Computed values

crystal  case  method  remark  lowest principal value of the saddle's elastic dipole less the ground state's orientation average (positive if it expands the crystal) [eV]  middle principal value of the saddle's elastic dipole less the ground state's orientation average (positive if it expands the crystal) [eV]  highest principal value of the saddle's elastic dipole less the ground state's orientation average (positive if it expands the crystal) [eV]
rutile GeO2  Cu_i migration, path: the lowest for long-range travel along one line, charge +1  PBEsol  a rival form or path lies close; not checked against measurements  -2.5  -0.1  6.5